amorphous SiO2 with 4.1×10¹⁴ OH/cm², reaction O-H* + MoCl5 → O-MoCl4* + HCl at a full inhibitor layer of (3-aminopropyl)triethoxysilane (bound by APTES + H* → SiC7H18NO2* + C2H6O; 1.4 per nm²), less one molecule per cell,, lateral cell area: 1.45 nm² by rev-vdW-DF2//r2SCAN+rVV10 (remark: not checked against measurements; an unconfirmed saddle; one patch of a glass that a learned potential made; the slab has a lower form) → transition-state level, with the zero of energy at the separated reactants -0.23 eV, reaction barrier from the adsorbed state 1.03 eV, ΔE‡ shift of the TS level by the inhibitor (inhibited − uninhibited, best site on each) 0.08 eV